Computed values

An N atom (bonded to 2 C and Hf; N-C 1.45 Å, N-Hf 2.14 Å) of intact adsorbed Hf(NMe2)4 on H-covered Ru(0001) (θ = 1 ML, fcc sites) (at a coverage of 0.99/nm²) was studied in PBEsol ΔSCF on r2SCAN+rVV10 geometries (remark: not checked against measurements; partly dissociated, with a bond stretched by over 18%; a bond of the surface opens), where its binding-energy shift ΔEB of the N 1s level from that of N bound to 2 C and Hf in gaseous Hf[N(CH3)2]4 after addition of the adsorbate-free surface's work function φ equals -0.65 eV.
Within PBEsol ΔSCF on HSE06 geometries, an N atom (bonded to 3 Si at 1.66 to 1.78 Å; 2.6 Å from the defect's centre; 4.5 Å into the amorphous Si3N4 from the interface at the Ga face (0001) of GaN) at an N vacancy (charge +1; 5.5 Å into the amorphous Si3N4 from the interface at the Ga face (0001) of GaN) in a stack of polar-oriented GaN with Si₃N₄ overlayers (remark: atoms' shifts narrowly missed their lab check; one small model of the interface) is found to have a N 1s CLS vs. the same atom with the defect absent of 0.02 eV, a N 1s chemical shift due to initial-state effects, relative to the same atom in the defect-free system of 0.17 eV and a N 1s chemical shift due to final-state effects, relative to the same atom in the defect-free system of -0.15 eV.
Within PBEsol ΔSCF on r2SCAN+rVV10 geometries, an N atom (bonded to H, C and N, and to Rh of the surface) of intact adsorbed benzotriazole on clean (111) surface of rhodium (at a coverage of 1.01/nm²) (remark: not checked against measurements) is found to have a core-level N 1s binding-energy shift (relative to N bonded to H, C and N in gaseous benzotriazole, after adding the adsorbate-free surface's work function) of -1.31 eV.
An N atom (bonded to 2 Si and 2 Ti of the surface) of reacted NO (split into N (on Si and Ti) and O (on Si and Ti)) on clean C54-TiSi₂(001) slab (at a coverage of 0.64/nm²) was studied in RPBE ΔSCF on r2SCAN+rVV10 geometries (remark: not checked against measurements; the thin slab distorts; the surface is metastable, as it has a lower form; other products may be lower), where its N 1s CLS relative to N coordinated to 3 H in an isolated NH₃ molecule, with the pre-adsorption surface work function added equals -5.05 eV.